Computed values

one Ir adatom at the triangular-microfaceted B step of the Ag(111) surface was studied in r2SCAN+rVV10 (remark: this method missed its lab check on metal adatoms; functionals disagree on its spin; one such structure, met by chance), where its adsorption energy from the free atom, once it has entered or rearranged the surface equals -5.565 eV. Within r2SCAN+rVV10, a single Al adatom at an A-type step on Al(111) with Sb in every other edge site (remark: this method missed its lab check on metal adatoms; the added element's arrangement is assumed; one such structure, met by chance) is found to have an adsorption energy from the free atom, once it has entered or rearranged the surface of -4.118 eV. the W monomer on Cu(111) with a quarter of the first-layer atoms replaced by Co was studied in GGA-PBEsol (remark: the same calculation in r2SCAN+rVV10 missed its lab check on metal adatoms; the added element's arrangement is assumed; one such structure, met by chance), where its adsorption energy from the free atom, once it has entered or rearranged the surface equals -7.297 eV. Within r2SCAN+rVV10, a single Cu adatom on Ta(110) with Bi in a quarter of its top layer (remark: this method missed its lab check on metal adatoms; the added element's arrangement is assumed; one such structure, met by chance) is found to have an adsorption energy from the free atom, once it has entered or rearranged the surface of -4.576 eV. an isolated Rh adatom on H-terminated Si(100)-(2×1) (one H per dimer atom) was studied in r2SCAN+rVV10 (remark: this method missed its lab check on metal adatoms; one such structure, met by chance), where its adsorption energy from the free atom, once it has entered or rearranged the surface equals -4.773 eV. O on 1L 1T-HfS₂ (one adsorbed atom) was studied in r2SCAN+rVV10 (remark: not checked against measurements; one such structure, met by chance), where its adsorption energy from the free atom, once it has entered or rearranged the surface equals -3.765 eV. Within GGA-PBEsol, a single W adatom at a densely packed step edge of Nb(110) (remark: the same calculation in r2SCAN+rVV10 missed its lab check on metal adatoms; one such structure, met by chance) is found to have an adsorption energy from the free atom, once it has entered or rearranged the surface of -8.335 eV. a single Co adatom on bare β-Si3N4(0001) was studied in r2SCAN+rVV10 (remark: this method missed its lab check on metal adatoms; the surface is metastable, as it has a lower form; one such structure, met by chance), where its adsorption energy from the free atom, once it has entered or rearranged the surface equals -4.633 eV. a single Ti adatom on clean NiSi(010) (Pnma setting with b as the shortest axis) was studied in r2SCAN+rVV10 (remark: this method missed its lab check on metal adatoms; the thin slab distorts; the surface is metastable, as it has a lower form; one such structure, met by chance), where its adsorption energy from the free atom, once it has entered or rearranged the surface equals -5.642 eV. Within GGA-PBEsol, one Al adatom at the triangular-microfaceted B step of the Pd(111) surface (remark: the same calculation in r2SCAN+rVV10 missed its lab check on metal adatoms; the program warned about an electronic state; one such structure, met by chance) is found to have an adsorption energy from the free atom, once it has entered or rearranged the surface of -6.188 eV.